First-principles data

Within r2SCAN, a Sn(Ga) center (12-fold site) in Ag1 Ga6 [P4/mmm, tetragonal] (substituted fraction x = 1/24) (remark: doubtful) is found to have a lattice constant c of 8.027 Å. Zr5In3 [Fmmm] was studied in r2SCAN, where its lattice constant a equals 6.554 Å, its lattice constant b equals 8.303 Å, its lattice constant c equals 13.13 Å, its density equals 7.444 g/cm³, its mean distance to the nearest neighbour equals 3.086 Å and its shortest distance between two atoms equals 3.079 Å.